First-principles data

Calculations on orthorhombic BaPbSi2O6(110) [Cmcm, No. 63] (terminated by Pb over 2 O, from the bulk band edges) with r2SCAN meta-GGA yield an ionization potential of 6.00 eV.
With r2SCAN meta-GGA, we obtain for the (010) surface of SrCa(CO3)2 [Pmc21] (ending in O over C, from the bulk band edges) an ionization potential of 7.06 eV.
Calculations on the (100) surface of PF5 [I4/m] (ending in half a plane of F over F, from the bulk band edges) with r2SCAN+rVV10 yield an ionization potential of 10.55 eV.
With HSE06 hybrid DFT, we obtain for tetragonal Sr3AlO4F(100) [I4/mcm, No. 140] (terminated by Sr over 2 O, from the bulk band edges) an ionization potential of 4.93 eV.
With HSE06 hybrid DFT, we obtain for monoclinic BiScO3(010) [C2/m, No. 12] (terminated by BiScO3 over BiScO3, from the bulk band edges) an ionization potential of 5.36 eV.
Calculations on monoclinic Ag3F8(10-1) [P21/c, No. 14] (terminated by half a plane of Ag over AgF3, from the bulk band edges) with r2SCAN meta-GGA yield an ionization potential of 8.34 eV.
With r2SCAN+rVV10, we obtain for rhombohedral Ba3GdInS6(11-20) [R-3c, No. 167] (terminated by 2 Ba over 2 S, from the bulk band edges) an ionization potential of 4.33 eV.
Calculations on the (001) surface of AgIn3As2S2 [P-4m2] (ending in half a plane of Ag over S, from the bulk band edges) with HSE06 hybrid DFT yield an ionization potential of 5.71 eV.